DFT results

| crystal | space group | case | theory | remark | result |
|---|---|---|---|---|---|
| Al1 Ir3 | I4/mcm | - | PBEsol | - | density of states within about 0.4 eV of the Fermi energy 0.814 states/eV per atom |
| Co6 P4 Zr1 | P-6m2 | +2.4% (10-10) biaxial strain, out-of-plane dimension fixed | r²SCAN | - | density of states within about 0.4 eV of the Fermi energy 0.693 states/eV per atom; total energy per atom referenced to zero strain 20.67 meV/atom; average in-plane stress (σxx + σyy)/2 (tensile > 0) 11.69 GPa |
| Ga2 Mn2 Si1 | P-3m1 | ferromagnetic | LDA | - | density of states within about 0.4 eV of the Fermi energy 0.752 states/eV per atom; spin polarization near the Fermi level -0.02 %; largest single-site spin moment (m_max) 1.588 Bohr magnetons |
| Bi1 Sb1 Sc2 | P3m1 | ordering with P3m1 symmetry, 25% of pairs unlike | HSE06 | - | density of states within about 0.4 eV of the Fermi energy 0.150 states/eV per atom |
| W2MoSiC4 | P3m1 | P3m1 order with 20% unlike pairs | optB88-vdW | - | density of states within about 0.4 eV of the Fermi energy 0.525 states/eV per atom |
| WHfS2Te2 | P-3m1 | on the lattice of WMoS2Te2 | rev-vdW-DF2 | - | density of states within about 0.4 eV of the Fermi energy 0.501 states/eV per atom |
| C4 Ge2 Pb3 Sn3 | Pmm2 | - | LDA | - | density of states within about 0.4 eV of the Fermi energy 0.152 states/eV per atom |
| Ge5 Se7 | C2/m | +1% uniaxial strain parallel to [100] | WC | doubtful | density of states within about 0.4 eV of the Fermi energy 0.297 states/eV per atom |